Simulation summary

An In atom (bonded to 5 O; to 6 O without the defect; 3.04 Å from the defect) at interstitial H (charge +1; as a hydroxyl; nearest metals In at 2.5 Å, In at 2.6 Å, In at 2.7 Å, In at 2.8 Å and In at 3.0 Å) in amorphous In2O3 was studied in HSE06 on r²SCAN geometries (remark: such values missed their lab check, which had only other elements; a learned potential made the glass), where its quadrupole coupling C_Q of ¹¹⁵In equals -131 MHz.
Within PBEsol ΔSCF on r²SCAN+rVV10 geometries, a C atom (bonded to H, 2 C and Mg; one of 5 alike) of adsorbed MgCp2 (with a ligand detached from its metal) on bare NiAl(110) (coverage 1.08 per nm²) (remark: its lab check passed, but had no case like this; partly dissociated, with a bond stretched by over 18%) is found to have a core-level C 1s binding energy (from the Fermi level, calibrated to one measured line) of 284.28 eV.
Within HSE06 ΔSCF on r²SCAN+rVV10 geometries, a surface Zr atom (bonded to 6 O, and to F of the adsorbate; 0.8 Å below the adsorbate-free surface's top heavy atom; one of 2 alike) beside intact adsorbed ClF3 on bare monoclinic-phase ZrO₂ (1̄11) substrate (adsorbed at an areal density of 0.75/nm²) (remark: its lab check passed, but had no case like this; at best metastable, as a reacted form is lower; less sure for a transition metal in a compound) is found to have a core-level Zr 3d5/2 binding-energy shift (relative to the substrate's own line) of -0.03 eV.
Within r²SCAN+rVV10, a single W adatom on the Cu(111) surface whose outermost layer is one-quarter Au (remark: this method missed its lab check on metal adatoms; the added element's arrangement is assumed) is found to have an adsorption energy from the free atom (negative if bound) of -3.164 eV.
Within DFT-r2SCAN, an O atom (neighbours In at 2.07 Å (which has 6 O), In at 2.16 Å (6 O), In at 2.18 Å (6 O); 2.43 Å from the defect) at an O vacancy holding one H (charge -1; as H on metal; the missing O was bonded to 2 In and 1 Ga; nearest metals Ga at 1.7 Å, In at 1.8 Å, In at 2.2 Å, Ga at 3.1 Å and Ga at 3.4 Å) in amorphous In-Ga-Zn oxide (In:Ga:Zn = 3:2:1) (remark: not checked against measurements; a learned potential made the glass; it may ionize in a larger cell; metals trap two of the electrons, and in HSE06 such forms are almost never as stable as charge +1; without the cell's charged background, about 0.2 eV higher per unit of positive charge; with the core hole its sign may differ) is found to have an initial-state O 1s binding-energy shift (relative to its element's mean in the defect-free film) of -0.66 eV and an initial-state O 1s binding-energy shift (relative to the same atom without the defect) of -0.64 eV.
Co₃₅Mo₆₅ with an amorphous structure (quenched melt, moments initialised ferromagnetically, phonons neglected) was studied in LDA + Kubo-Greenwood on PBEsol geometries (remark: the same calculation in PBEsol missed its lab check on glasses; a learned potential made the glass), where its residual resistivity of one spin channel alone (spin parallel to the starting moments) equals 200 μΩ cm and its residual resistivity of one spin channel alone (spin antiparallel to the starting moments) equals 200 μΩ cm.
Within ωB97M(2) with measured sublimation enthalpies, the reaction Ni(CH2CHCH2)Cp(g) + 77/10 O2(g) → Ni(s) + 37/5 CO2(g) + 3/5 CO(g) + 5 H2(g) (remark: the same calculation in ωB97M-V missed its lab check) is found to have a reaction enthalpy at 298 K of -31.46 eV.
The etch step *RuCl2 + *Cl → RuCl3(g) (the Ru is an adatom, and takes Cl from the terrace) on Ru(101̄0) with its terrace covered by 1.1 Cl per nm² (cell area 0.92 nm²) was studied in r²SCAN+rVV10 (remark: not checked against measurements; its electronic state is in doubt; r2SCAN+rVV10's magnetism here may be an artefact), where its activation barrier equals 0.46 eV and its reverse barrier (from the adsorbed products) equals 0.11 eV.